Calculated properties

| compound | system | method | remark | zinc-67 hyperfine interaction along the principal axis of weakest coupling [MHz] | middle ⁶⁷Zn A-tensor principal value (ordered by magnitude) [MHz] | largest-magnitude principal value of the ⁶⁷Zn hyperfine tensor [MHz] |
|---|---|---|---|---|---|---|
| wurtzite ZnO | As substituting for O (As_O), charge 0, spin 1/2, about Cs symmetry, nucleus: Zn with 3 O at 1.96 to 1.98 Å and 1 As at 2.35 Å, 2.35 Å from the atom with the most spin | DFT-HSE06 | the isotropic part lacks core polarization | 1.72 | 3.60 | 16.2 |